Calculated properties

compound & symmetry & functional & computed bandgap energy [eV] \\
\hline
MoFeSi & F-43m & r2SCAN & 0.00 \\
orthorhombic Sr23HgZr4O32 & Cmmm & PBE0 & 4.18 \\
monoclinic CaTh4(AsO4)6 & C2 & DD-RSH-CAM with spin-orbit coupling & 7.59 \\
HfZr2C3 & P-3m1 & r2SCAN & 0.00 \\
monoclinic ZrSi3S8 & P21/c & HSE06 & 1.59 \\
monoclinic Gd8MnGa7O24 & P21/c & HSE06 & 3.13 \\
trigonal BiTa3O9 & P-3m1 & r2SCAN & 3.37 \\
trigonal TlAgMgCdSe4 & P3m1 & HSE06 & 0.20 \\